Calculated properties

PBEsol predicts that the (010) surface of orthorhombic ZnGeN2 (space group Pna21) (9.6 Å film) has an average distance from each atom to its closest neighbor of 1.862 Å, a separation of the film's two opposite outermost atomic planes of 8.374 Å and a minimum interatomic distance of 1.760 Å.

PBEsol gives the (11-20) surface of rhombohedral HgZnSeTe (space group R3m, #160) (8.6 Å film) an average distance from each atom to its closest neighbor of 2.501 Å, a separation of the film's two opposite outermost atomic planes of 6.952 Å and a minimum interatomic distance of 2.379 Å.

PBEsol gives the (100) surface of tetragonal BaZnAsF (space group P4/nmm, #129) (6.3 Å film) an average distance from each atom to its closest neighbor of 2.488 Å, a separation of the film's two opposite outermost atomic planes of 4.533 Å and a minimum interatomic distance of 2.410 Å.

PBE+D3(BJ) gives a sheet of ZrTiSn2S8 (space group P2) (1 layer) an average distance from each atom to its closest neighbor of 2.477 Å, a thickness between the outermost atoms of 2.961 Å, a lattice parameter a of 6.221 Å and a b lattice parameter of 7.265 Å.

PBE gives the (11-20) surface of hexagonal intermetallic IrAl₃ (space group P6₃/mmc, #194) (10.7 Å film) an average distance from each atom to its closest neighbor of 2.508 Å, a separation of the film's two opposite outermost atomic planes of 8.894 Å and a minimum interatomic distance of 2.394 Å.

r2SCAN predicts that the (0001) surface of hcp lanthanum metal (8.9 Å film) has an average distance from each atom to its closest neighbor of 3.712 Å, a separation of the film's two opposite outermost atomic planes of 5.968 Å and a minimum interatomic distance of 3.712 Å.

PBEsol predicts that the (010) surface of monoclinic Ge₇C (space group Cm, #8) (7.6 Å film) has an average distance from each atom to its closest neighbor of 2.203 Å, a separation of the film's two opposite outermost atomic planes of 7.051 Å and a minimum interatomic distance of 1.892 Å.

PBEsol gives the (11-20) surface of trigonal In₂CS (space group P3m1, #156) (3.8 Å film) an average distance from each atom to its closest neighbor of 2.194 Å, a separation of the film's two opposite outermost atomic planes of 2.180 Å and a minimum interatomic distance of 2.101 Å.

PBE gives the (100) surface of CuSn4AuBi4 (space group C2) (6.6 Å film) an average distance from each atom to its closest neighbor of 2.725 Å, a separation of the film's two opposite outermost atomic planes of 6.384 Å and a minimum interatomic distance of 2.630 Å.

PBE gives the (10-10) surface of TaW2 (space group P-3m1) (11.8 Å film) an average distance from each atom to its closest neighbor of 2.667 Å, a separation of the film's two opposite outermost atomic planes of 10.12 Å and a minimum interatomic distance of 2.552 Å.

PBEsol predicts that the (010) surface of orthorhombic sodium cobalt fluoride (NaCoF₄) (space group Cmmm, #65) (14.2 Å film) has an average distance from each atom to its closest neighbor of 1.957 Å, a separation of the film's two opposite outermost atomic planes of 13.39 Å and a minimum interatomic distance of 1.816 Å.

r2SCAN gives the (110) surface of chalcopyrite CGSe (3.9 Å film) an average distance from each atom to its closest neighbor of 2.340 Å, a separation of the film's two opposite outermost atomic planes of 2.843 Å and a minimum interatomic distance of 2.325 Å.

PBEsol predicts that the (10-10) surface of trigonal aluminum gallium nitride (Al₅GaN₆) (space group P31m, #157) (9.4 Å film) has an average distance from each atom to its closest neighbor of 1.849 Å, a separation of the film's two opposite outermost atomic planes of 7.918 Å and a minimum interatomic distance of 1.789 Å.

PBE predicts that the (010) surface of SnSi5C2 (space group Cm) (3.6 Å film) has an average distance from each atom to its closest neighbor of 1.951 Å, a separation of the film's two opposite outermost atomic planes of 3.210 Å and a minimum interatomic distance of 1.767 Å.

r2SCAN predicts that the (010) surface of monoclinic lead cadmium sulfide (PbCd₄S₅) (space group C2/m, #12) (7.8 Å film) has an average distance from each atom to its closest neighbor of 2.554 Å, a separation of the film's two opposite outermost atomic planes of 6.813 Å and a minimum interatomic distance of 2.470 Å.

PBE gives the (11-20) surface of trigonal tantalum niobium carbide (TaNbC) (space group P3m1, #156) (7.8 Å film) an average distance from each atom to its closest neighbor of 2.126 Å, a separation of the film's two opposite outermost atomic planes of 6.124 Å and a minimum interatomic distance of 2.092 Å.

PBE gives the (100) surface of orthorhombic iridium nickel silicide (IrNiSi₂) (space group Pmn2₁, #31) (5.2 Å film) an average distance from each atom to its closest neighbor of 2.311 Å, a separation of the film's two opposite outermost atomic planes of 3.424 Å and a minimum interatomic distance of 2.269 Å.

PBEsol gives a slab cut parallel to the (110) plane of intermetallic NiPd (about 8 Å thick ({100} on the underlying cubic axes), with Cu for the outermost Ni) an average distance from each atom to its closest neighbor of 2.569 Å, a thickness between the outermost atoms of 5.710 Å and a nearest-neighbour distance from a substitution site to the rest of the slab of 2.549 Å.

PBEsol predicts that the (010) surface of CoNiGeSi (space group Pmc21) (5.8 Å film) has an average distance from each atom to its closest neighbor of 2.231 Å, a separation of the film's two opposite outermost atomic planes of 4.601 Å and a minimum interatomic distance of 2.190 Å.

PBE gives the (11-20) surface of rhombohedral indium gallium telluride (InGaTe₂) (space group R-3m, #166) (8.6 Å film) an average distance from each atom to its closest neighbor of 2.900 Å, a separation of the film's two opposite outermost atomic planes of 8.230 Å and a minimum interatomic distance of 2.849 Å.

PBE+D3(BJ) gives a two-dimensional structure of 1T-SnSSe (3 layers) an average distance from each atom to its closest neighbor of 2.639 Å, a thickness between the outermost atoms of 14.93 Å and an average interlayer spacing of 5.927 Å.

rev-vdW-DF2 gives a two-dimensional structure of monoclinic WMoSe₂Te₂ (space group Pm, #6) (2 layers) an average distance from each atom to its closest neighbor of 2.604 Å, a thickness between the outermost atoms of 10.76 Å and an average interlayer spacing of 6.973 Å.

PBE gives a two-dimensional structure of V₃CrO₄Cl₄ an average distance from each atom to its closest neighbor of 2.097 Å, a thickness between the outermost atoms of 5.150 Å, a lattice parameter a of 6.619 Å, a b lattice parameter of 7.628 Å, a mean Cr–neighbor distance (4 nearest neighbors) of 2.015 Å and a mean V–neighbor distance (4 nearest neighbors) of 2.035 Å.

PBEsol gives the (100) surface of tetragonal potassium barium antimonide (K₅Ba₂Sb₃) (space group I4/mmm, #139) (5.8 Å film) an average distance from each atom to its closest neighbor of 3.431 Å, a separation of the film's two opposite outermost atomic planes of 8.997 Å and a minimum interatomic distance of 3.368 Å.

PBE gives the (11-20) surface of rhombohedral NaSbSSe (space group R3m, #160) (10.2 Å film) an average distance from each atom to its closest neighbor of 2.626 Å, a separation of the film's two opposite outermost atomic planes of 8.197 Å and a minimum interatomic distance of 2.428 Å.

PBE predicts that the (11-20) surface of trigonal calcium aluminum germanide (CaAl₂Ge₂) (space group P-3m1, #164) (6.3 Å film) has an average distance from each atom to its closest neighbor of 2.644 Å, a separation of the film's two opposite outermost atomic planes of 4.711 Å and a minimum interatomic distance of 2.527 Å.

PBE gives the (100) surface of orthorhombic copper thiogallate (space group Pmn2₁, #31) (7.5 Å film) an average distance from each atom to its closest neighbor of 2.250 Å, a separation of the film's two opposite outermost atomic planes of 6.405 Å and a minimum interatomic distance of 2.187 Å.

PBE predicts that the (100) surface of orthorhombic titanium palladium silicide (TiPdSi₂) (space group Pmn2₁, #31) (7.8 Å film) has an average distance from each atom to its closest neighbor of 2.503 Å, a separation of the film's two opposite outermost atomic planes of 6.151 Å and a minimum interatomic distance of 2.395 Å.

PBE predicts that the (100) surface of C16 Al₂Cu (9.1 Å film) has an average distance from each atom to its closest neighbor of 2.493 Å, a separation of the film's two opposite outermost atomic planes of 7.280 Å and a minimum interatomic distance of 2.443 Å.

PBEsol gives the (11-20) surface of trigonal cadmium zinc oxide (CdZnO₂) (space group P3m1, #156) (6.8 Å film) an average distance from each atom to its closest neighbor of 1.965 Å, a separation of the film's two opposite outermost atomic planes of 5.429 Å and a minimum interatomic distance of 1.864 Å.

PBEsol predicts that the (001) surface of monoclinic zinc tungsten oxide (space group P2/c, #13) (9.8 Å film) has an average distance from each atom to its closest neighbor of 1.846 Å, a separation of the film's two opposite outermost atomic planes of 9.299 Å and a minimum interatomic distance of 1.787 Å.

rev-vdW-DF2 predicts that a two-dimensional structure of monoclinic FeC₂N₂Te₂ (space group C2/m, #12) (2 layers) (remark: doubtful) has an average distance from each atom to its closest neighbor of 1.529 Å, a thickness between the outermost atoms of 9.384 Å and an average interlayer spacing of 6.156 Å.